{"formula": "titanium tin oxide (TiSn4O10)", "sg": "P-1", "xc": "py-sc-fermi, on r2SCAN's energies with HSE06's band edges", "remark": "or more", "log₁₀ ND (dissolved donors, cm⁻³)": 21.1}
{"formula": "MgGeAs2", "sg": "I-42d", "xc": "py-sc-fermi, on r2SCAN's energies with HSE06's band edges", "log₁₀ ND (dissolved donors, cm⁻³)": 15.7}
{"formula": "strontium bismuth oxide (Sr5Bi2O2)", "sg": "P4/mmm", "xc": "py-sc-fermi, on r2SCAN's energies with HSE06's band edges", "log₁₀ ND (dissolved donors, cm⁻³)": 19.9}
{"formula": "sodium indium selenide (NaInSe2)", "sg": "R-3m", "xc": "py-sc-fermi, on r2SCAN+rVV10's energies with HSE06's band edges", "log₁₀ ND (dissolved donors, cm⁻³)": 19.0, "log₁₀(ne/cm⁻³) at 300 K": 18.2, "depth of EF below the CBM at 300 K [eV]": 0.06}